Simulation summary

DFT-PBEsol predicts that GeSi2N4 in Cc (ε_biax = -0.75% in the (001) plane) has a theoretical VBM–CBM gap of 3.48 eV.
PBE0 gives wurtzite ZnS a theoretical direct band gap of 3.993 eV. Measurements on it find a band gap of 3.91 eV (2H, 2 K, gap at Gamma).
RPBE predicts that FeIrP in Amm2 (remark: doubtful: it includes the strain energy of another functional's geometry) has a formation enthalpy of -0.31 eV per atom.
PET-MAD-S 1.6 (machine-learned potential) predicts that SnPbSe2 in R-3m (ε_biax = -1.2% in the (10-10) plane) has a strain energy of 1.671 meV/atom and an avg. in-plane stress (+ = tension) of -0.816 GPa.
DFT-HSE06 predicts that β-H2CdO2 has a theoretical direct band gap of 3.730 eV.
DFT-PBEsol gives Hg2STe in P3m1 a length of lattice vector a of 4.381 angstrom, a c lattice constant of 7.204 angstrom, a mass density of 7.778 g/cm3, a mean nearest-neighbour (NN) spacing of 2.620 angstrom, a d_min(Te–first shell) of 2.769 angstrom and a longest Te–neighbour distance in the first coordination sphere of 2.813 angstrom.
MACE-MPA-0 (machine-learned potential) predicts that IrWO5 in Amm2 has a volume of 13.7 Å^3/atom.
PBEsol0 predicts that InAl3N4 in Pm (lattice fixed to that of InGa3N4) has a theoretical direct band gap of 3.469 eV.